DFT results

tetragonal Pb3SnTe4 [P4/mmm], +2.4% biaxial strain in (001), no Poisson relaxation; GFN1-xTB (tight binding); total energy per atom referenced to zero strain: 31.77 meV atom⁻¹; half-trace of the in-plane stress tensor (compression negative): 6.896 GPa
SrCu2O2 [I41/amd], +2% biaxial strain in the (001) plane; rigid-ion Morse (force field) (remark: doubtful: it relaxed to a cell whose proportions differ from the given one's by over 8%); V/N: 14.1 Å3/atom
rhombohedral YScInAlO6 [R3], under uniaxial strain of +3% in the [1-100] direction; DFT (PBE); computed direct band gap: 3.708 eV
rhombohedral SiC3 [R3m], -0.75% (0001) biaxial strain; PBE0@PBE; computed energy gap: 2.89 eV
monoclinic Si8C3Ge5 [Pm], under an applied pressure of 8 GPa; r2SCAN meta-GGA; lattice parameter a: 5.858 Å; b lattice parameter: 3.571 Å; lattice parameter c: 12.28 Å; crystallographic density Dx: 4.033 g cm⁻³; average nearest-neighbor distance: 2.075 Å; minimum first-shell distance around C: 1.873 Å
B2 ScAg [Pm-3m]; DFT (PBEsol); K0: 92 GPa
TiWAl2Co2 [Pm]; PET-OMat-S (machine-learned potential); GH: 110.0 GPa; VRH Young's modulus: 270.6 GPa; maximum zone-centre phonon frequency ω_max of the modelled cell: 568.6 cm^-1; total energy with respect to the Imm2-ordered phase: 27.22 meV atom⁻¹
trigonal Si3Ge2Sn [P3m1], +2.4% (0001) biaxial strain; DFT-LDA; V/N: 23.2 Å3/atom
monoclinic AlTaO4 [C2/c], +2.25% (001) biaxial strain; DFT (PBEsol); total energy per atom referenced to zero strain: 3.844 meV atom⁻¹; half-trace of the in-plane stress tensor (compression negative): 2.325 GPa
monoclinic MgInSe2I [P2/m]; GW (G0W0@PBE); computed direct band gap: 1.564 eV
orthorhombic Sb2Se3 [Pnma], +0.75% (100) biaxial strain; HSE06@PBE; computed direct band gap: 1.257 eV; vs experimental value: unstrained Sb2Se3 (orthorhombic, Pnma): smallest direct gap = 1.17 eV (298 K)
triclinic Li2BiSbF12 [P-1]; DFT (PBE); computed direct band gap: 2.889 eV
Li4RuCo3O8 [R-3m]; CHGNet 0.3.0 (machine-learned potential); V/N: 8.6 Å3/atom
monoclinic ordered Hf0.5Zr0.5O2 [Pc], under an applied pressure of 10 GPa; DFT (PBEsol); hole effective mass mh* harmonically averaged over directions: 1.576 m₀
rhombohedral CdInAlO4 [R3m]; MACE-MPA-0+D3(BJ) (machine-learned potential); single-crystal elastic constant C44: 24.22 GPa; VRH Poisson's ratio: 0.381; polycrystalline longitudinal sound velocity: 5.778 km s⁻¹; polycrystalline shear wave velocity: 2.533 km s⁻¹; Debye temperature from elastic wave velocities: 367.6 K
hexagonal Zr3Al3C5 [P6_3/mmc], under uniaxial strain of +3% in the [0001] direction; DFT (PBEsol); strain averaged over the two transverse directions: -0.494 %